Calculated properties

Compound, Space group, Case, Theory, Remark, Result
Sn2GeSi, "Cm, #8", "(0 1 0) surface plane, t_film = 5.5 Å", DFT (PBEsol), -, average nearest-neighbor distance 2.714 Å; geometric slab thickness excluding atomic radii 3.775 Å; minimum interatomic distance 2.565 Å
V2CN, P4/mmm, "(110) surface, 8.3 Å film", DFT (PBE), -, calculated Eg 0.00 eV
GeZrO4, "Cmmm, #65", "(0 1 0) surface plane, t_film = 10.0 Å", DFT (PBEsol), -, calculated lowest direct band-gap energy E_dir 0.716 eV
B2 HfCo, Pm-3m, "(110) surface, 13.4 Å film", DFT (PBE), -, electronic DOS in a window of about ±0.2 eV centered on the Fermi energy 0.707 states/eV per atom; spin polarisation in the vicinity of the Fermi level 14.87 %; largest atomic spin magnetic moment 0.901 Bohr magnetons
Mn3Ir, P63/mmc, "(0001) surface, 4.0 Å film", DFT (PBE), doubtful, E_vac − EF 5.03 eV
Si, "Ia-3, #206", "(1 1 0) surface plane, H-passivated thin film, t = 4.7 Å", DFT (PBEsol), -, VBM depth below vacuum 5.03 eV
14H-CdI2, P3m1, "sheet, 3 layers", DFT-LDA, -, VBM depth below vacuum 6.43 eV
MnNiSeTe, P3m1, "(11-20) surface, 3.9 Å film", DFT (PBE), doubtful, average nearest-neighbor distance 2.464 Å; geometric slab thickness excluding atomic radii 2.779 Å; minimum interatomic distance 2.392 Å